Within PET-MAD-S 1.6 (machine-learned potential), BaAg2SiO3Se (space group Cmm2) (-1% biaxial strain in the (100) plane) is found to have a strain energy of 1.032 meV atom⁻¹ and an average of the two in-plane principal stresses (tension taken as positive) of -0.941 GPa.

PtLi8 (space group I4/mmm) ((001) in-plane biaxial strain of -1.2%) was studied in PET-OMAD-S (machine-learned potential), where its strain energy equals 0.591 meV atom⁻¹ and its average of the two in-plane principal stresses (tension taken as positive) equals -0.466 GPa.

orthorhombic BaSi2 (space group Pnma) (+1.5% biaxial strain in the (010) plane, other dimensions held) was studied in PET-OMAD-S+D3(BJ) (machine-learned potential), where its strain energy equals 2.943 meV atom⁻¹ and its average of the two in-plane principal stresses (tension taken as positive) equals 1.155 GPa.

LaAg2O4 (space group I41/a) ((001)-plane biaxial strain: +1.5%, cell clamped out of plane) was studied in SG4, where its strain energy equals 4.217 meV atom⁻¹ and its average of the two in-plane principal stresses (tension taken as positive) equals 3.636 GPa.

SrCaY4O8 (space group Amm2) ((001) in-plane biaxial strain of +2.4%) was studied in GGA-PBEsol, where its strain energy equals 10.93 meV atom⁻¹ and its average of the two in-plane principal stresses (tension taken as positive) equals 5.157 GPa.

Ba3Sc4O9 (space group R-3) (-2% biaxial strain in the (0001) plane) was studied in rigid-ion Morse (force field), where its strain energy equals 11.24 meV atom⁻¹ and its average of the two in-plane principal stresses (tension taken as positive) equals -6.356 GPa.

Within MACE-MPA-0 (machine-learned potential), ilmenite-type ZnTiO3 (space group R-3) ((0001)-plane biaxial strain: +3%, cell clamped out of plane) is found to have a strain energy of 25.93 meV atom⁻¹ and an average of the two in-plane principal stresses (tension taken as positive) of 12.16 GPa.

Lu2CCl2 (space group R-3m) (+2% [1-100] uniaxial strain) was studied in PET-MAD-S 1.6+D3(BJ) (machine-learned potential), where its strain energy equals 3.731 meV atom⁻¹ and its uniaxial stress σ (positive in tension) equals 2.955 GPa.

Tl2NbO3F (space group I4mm) (-1% uniaxial strain along [100]) was studied in GGA-PBEsol, where its strain energy equals 0.846 meV atom⁻¹ and its uniaxial stress σ (positive in tension) equals -1.468 GPa.

Pt5Ga3 (space group Pbam) (-1% [001] uniaxial strain) was studied in PET-MAD-S 1.6 (machine-learned potential), where its strain energy equals 0.431 meV atom⁻¹ and its uniaxial stress σ (positive in tension) equals -0.911 GPa.

Na2AgTlF6 (space group R3) (-3% biaxial strain in the (11-20) plane) was studied in GGA-PBEsol, where its strain energy equals 4.707 meV atom⁻¹ and its average of the two in-plane principal stresses (tension taken as positive) equals -1.512 GPa.

In2Ga5PSb6 (space group R3m) (+3.6% uniaxial strain along [0001], other dimensions held) was studied in r²SCAN, where its strain energy equals 12.12 meV atom⁻¹ and its uniaxial stress σ (positive in tension) equals 3.645 GPa.